Simulation summary

formula; case; method; remark; transition-state energy relative to the separated reactants [eV]; energy barrier with respect to the adsorbed state [eV]
amorphous SiO2 with 4.1 OH/nm²; "reaction [C6H4N3]* + Mo(CO)6 → [C6H4N3]Mo(CO)5* + CO at a full inhibitor layer of benzotriazole (bound by benzotriazole + OH* → C6H4N3* + H2O; 2.1 per nm²), less one molecule per cell,, lateral cell area: 1.45 nm²"; optB88-vdW//r2SCAN+rVV10; "not checked against measurements; from a constrained structure, not a true saddle; one patch of a glass that a learned potential made; the reference layer relaxed to a lower form; the slab has a lower form"; 0.68; 1.45